Calculated properties

We ran PBEsol on HSE06 geometries on the nickel interstitial in 4H-silicon carbide (4H polytype, charge +1, spin 1/2, about Cs symmetry, nucleus: C with 4 Si at 1.88 to 1.89 Å, 4.74 Å from the atom with the most spin, mean of 2 alike) and found that its isotropic ¹³C hyperfine coupling a is 2.67 MHz, its axial ¹³C hyperfine coupling b (A∥ = a + 2b) is 3.50 MHz and its net spin on the atom (in its Voronoi cell) is 0.030 electrons.